## Hf3C2Bi2 (R-3m)
r2SCAN+D4 results
volumetric mass density: 11.96 g/cm3
energy relative to competing phases: -31 meV/atom
N(E_F): 0.23 per eV per atom

## lutetium gold scandium oxide (LuAu3Sc2O6) (P6_3/mcm)
r²SCAN results
volumetric mass density: 9.13 g/cm3
atomisation energy per atom: 5.70 eV/atom

## barium magnesium zinc telluride (BaMg16Zn15Te32) (F222)
HSEsol results
volumetric mass density: 4.66 g/cm3

## Li4PtAg4Sn3 intermetallic (P31m)
r²SCAN results
volumetric mass density: 8.06 g/cm3
energy relative to competing phases: 36 meV/atom
atomisation energy per atom: 3.10 eV/atom
N(E_F): 0.24 per eV per atom